{"formula": "Sc2Hf2Sn2N", "sg": "I4/mmm", "xc": "r²SCAN", "reflectivity at 450 nm [%]": 45, "reflectivity at 550 nm [%]": 49, "reflectivity at 633 nm [%]": 46, "reflectivity at 650 nm [%]": 45}
{"formula": "Bi3Se4", "sg": "C2/m", "xc": "r2SCAN+rVV10", "reflectivity at 450 nm [%]": 53, "reflectivity at 550 nm [%]": 50, "reflectivity at 633 nm [%]": 45, "reflectivity at 650 nm [%]": 45}
{"formula": "Y4C2BiSb", "sg": "P-6m2", "xc": "r²SCAN", "reflectivity at 450 nm [%]": 48, "reflectivity at 550 nm [%]": 51, "reflectivity at 633 nm [%]": 49, "reflectivity at 650 nm [%]": 49}
{"formula": "La6GeAs3S2", "sg": "C2/m", "xc": "r2SCAN+rVV10", "reflectivity at 450 nm [%]": 31, "reflectivity at 550 nm [%]": 29, "reflectivity at 633 nm [%]": 28, "reflectivity at 650 nm [%]": 27}
{"formula": "YMg9Pd2", "sg": "I4_1/amd", "xc": "r²SCAN", "reflectivity at 450 nm [%]": 60, "reflectivity at 550 nm [%]": 67, "reflectivity at 633 nm [%]": 73, "reflectivity at 650 nm [%]": 74}
{"formula": "Hf2TiInC", "sg": "P4/mmm", "xc": "r²SCAN", "reflectivity at 450 nm [%]": 52, "reflectivity at 550 nm [%]": 48, "reflectivity at 633 nm [%]": 42, "reflectivity at 650 nm [%]": 41}
{"formula": "CaScAl2", "sg": "P4/mmm", "xc": "r²SCAN", "reflectivity at 450 nm [%]": 60, "reflectivity at 550 nm [%]": 58, "reflectivity at 633 nm [%]": 56, "reflectivity at 650 nm [%]": 56}
{"formula": "YbPdH3", "sg": "Pm-3m", "xc": "r²SCAN", "reflectivity at 450 nm [%]": 30, "reflectivity at 550 nm [%]": 31, "reflectivity at 633 nm [%]": 25, "reflectivity at 650 nm [%]": 27}